DFT results

crystal & symmetry & system & functional & remark & result \\
\hline
cubic ordered Sn₀.₇₅Si₀.₂₅C & P4̄3m & under biaxial strain of +1.5% in the (001) plane & DFT (PBEsol) & - & lowest optical phonon at the zone centre (negative if imaginary) 136.8 cm⁻¹; mean electronic relative permittivity 9.459; long-wavelength refractive index (mean over directions) 3.075 \\
rhombohedral PbSi₅N₈ & R3̄m & - & DFT (PBEsol) & - & lowest optical phonon at the zone centre (negative if imaginary) 122.6 cm⁻¹ \\
hexagonal indium nitride & - & -3% (101̄0) biaxial strain, out-of-plane dimension fixed & GFN1-xTB (tight binding) & - & lowest optical phonon at the zone centre (negative if imaginary) 64.03 cm⁻¹ \\
cubic ordered AgBr₀.₇₅Cl₀.₂₅ & Pm3̄m & - & GFN1-xTB (tight binding) & - & lowest optical phonon at the zone centre (negative if imaginary) 19.35 cm⁻¹ \\
orthorhombic ordered PtGe₀.₅Si₀.₅ & Pmc2₁ & - & MACE-MPA-0 (machine-learned potential) & - & lowest optical phonon at the zone centre (negative if imaginary) 16.62 cm⁻¹ \\
trigonal Cr₃ZrCN₃ & P3m1 & - & PET-OMat-S (machine-learned potential) & - & lowest optical phonon at the zone centre (negative if imaginary) 125.5 cm⁻¹ \\
KNaH2O2 & Pm & - & DFT (PBEsol) & - & lowest optical phonon at the zone centre (negative if imaginary) -274.9 cm⁻¹ \\
rock-salt TiN & Fm-3m & -0.75% biaxial strain in the (001) plane & PET-OMAD-S (machine-learned potential) & - & lowest optical phonon at the zone centre (negative if imaginary) 521.8 cm⁻¹ \\
RuCo3Si8 & Cmmm & - & GFN1-xTB (tight binding) & - & lowest optical phonon at the zone centre (negative if imaginary) -26.26 cm⁻¹ \\
ferroelectric lithium niobate & R3c & -1.5% uniaxial strain parallel to [112̄0] & PET-OMAD-S (machine-learned potential) & - & lowest optical phonon at the zone centre (negative if imaginary) 153.3 cm⁻¹ \\
rhombohedral HfTaC₂ & R3m & - & PET-OMAD-S (machine-learned potential) & - & lowest optical phonon at the zone centre (negative if imaginary) 90.86 cm⁻¹ \\
tetragonal NbNiAl₂ & I4̄m2 & under biaxial strain of +3% in the (001) plane & DFT (PBE) & - & lowest optical phonon at the zone centre (negative if imaginary) 117.7 cm⁻¹ \\
Pt2AgZn & Pmmm & -2% biaxial strain in the (100) plane & PET-MAD-S 1.6 (machine-learned potential) & - & lowest optical phonon at the zone centre (negative if imaginary) 79.31 cm⁻¹ \\
Heusler MnCo₂Ge & - & - & AM05 & - & lowest optical phonon at the zone centre (negative if imaginary) 226.5 cm⁻¹ \\
rhombohedral lithium hexafluoroarsenate & R3̄ & -2% uniaxial strain parallel to [112̄0] & DFT (PBEsol) & - & lowest optical phonon at the zone centre (negative if imaginary) 88.87 cm⁻¹; mean electronic relative permittivity 2.077; long-wavelength refractive index (mean over directions) 1.441 \\
monoclinic TiIr₂NiSi₄ & Pm & - & SevenNet-l3i5 (machine-learned potential) & doubtful: it relaxed to a cell whose proportions differ from the given one's by over 8% & lowest optical phonon at the zone centre (negative if imaginary) 96.28 cm⁻¹ \\